When a Zn atom (neighbours O at 1.91, 1.97 and 1.99 Å; nearest metal In at 3.00 Å; 1.96 Å from the defect) at an O vacancy holding one H (charge 0; as H on metal; the missing O was bonded to 1 In, 1 Ga and 1 Zn; nearest metals In at 1.8 Å, Zn at 2.0 Å, Ga at 2.3 Å, In at 3.7 Å and Zn at 4.1 Å) in a-InGaZnO4 at a low density of 4.75 g/cm³ is calculated with DFT-r2SCAN (remark: not checked against measurements; a learned potential made the glass; the isotropic part lacks core polarization; this form is never the stable one in HSE06), the ⁶⁷Zn isotropic hf coupling is 79.4 MHz, the ⁶⁷Zn HFC tensor principal value of least magnitude is 73.0 MHz, the ⁶⁷Zn hyperfine tensor eigenvalue of second-largest magnitude is 74.9 MHz and the principal ⁶⁷Zn HFCC (largest in magnitude) is 90.3 MHz.